First-principles data

PBEsol gives the Ga_Ti defect in TiO₂-II (25% Ga substitution) a net spin moment of the cell of 1 μB and a largest spin moment on one atom of 0.303 μB.

r²SCAN predicts that the In_Pb defect in Pb₂ZrTiO₆ (space group Pmm2) (1 of 8 replaced) has a net spin moment of the cell of 1 μB and a largest spin moment on one atom of 0.155 μB.